First-principles data

FeNi2Pt [#99] / MACE-MPA-0 (machine-learned potential) / elastic constant C44: 122.6 GPa / Poisson's ratio (Hill average): 0.309 / longitudinal speed of sound in a polycrystal: 5.250 km/s / transverse speed of sound in a polycrystal: 2.760 km/s / elastic Debye temperature: 394.8 K
Mg2O4Pt [#74] / DFT (LDA) / lattice constant a: 5.868 Å / lattice constant b: 6.101 Å / lattice constant c: 8.418 Å / density: 6.782 g/cm³ / mean distance to the nearest neighbour: 1.981 Å / shortest distance from O to its first shell of neighbours: 1.930 Å
MgO [#216] / DFT-PBEsol / bulk modulus: 122 GPa [experiment: MgO (Fm-3m): bulk modulus 162 GPa (300 K)]
O2Ti [#137], using the HfO2 cell parameters / PBEsol+U / electron effective mass: 0.79 m_e [experiment: unstrained O2Ti (anatase, I41/amd): electron mass 1 m_e (single crystal)]
CuIn [R-3m] / DFT-PBE / density of states within about 0.2 eV of the Fermi level: 0.365 states/eV per atom / mean Fermi velocity: 11.99 10⁵ m/s
GeSi4 [#160], +2% strain applied along the [0001] axis / DFT-r2SCAN / computed band gap: 0.7 eV [experiment: Si0.8Ge0.2 (alloy, amorphous): optical gap 1.62 eV (film, hydrogenated (a-Si1-xGex:H), glow discharge)]
BaHf2O6Sr [#123] / DFT-PBEsol / density: 7.925 g/cm³ / lattice constant a: 4.141 Å / lattice constant c: 8.282 Å
AlGa2N4Sc [#111] / DFT-PBEsol / electron effective mass: 0.27 m_e
Mo2ReTe8Ti [#187] / optB88-vdW / density of states within about 0.4 eV of the Fermi level: 0.415 states/eV per atom
Ge3N8Si3 [#174] / DFT-r2SCAN / volume: 11 Å³/atom
B4Fe5Mn2Ni [#6] / DFT (LDA) / density: 8.207 g/cm³ / mean distance to the nearest neighbour: 2.071 Å / lattice constant a: 4.967 Å / lattice constant b: 4.018 Å / lattice constant c: 4.979 Å / β of the conventional cell: 90.70 °
GeSi3 [P-4m2] / PET-MAD-S 1.6 (machine-learned potential) / bulk modulus: 83 GPa